Simulation summary

Q: What does r2SCAN+U give for Bi3WO7 [C2]?
A: The ⟨q_Bader⟩(Bi) is 1.97 e, the ⟨q_Bader⟩(W) is 2.86 e and the ⟨q_Bader⟩(O) is -1.25 e.

Task: estimate the r2SCAN+rVV10 result for MnHg4Te5 [I-4, tetragonal].
Answer: ⟨q_Bader⟩(Hg) 0.17 e, ⟨q_Bader⟩(Mn) 0.95 e and ⟨q_Bader⟩(Te) -0.33 e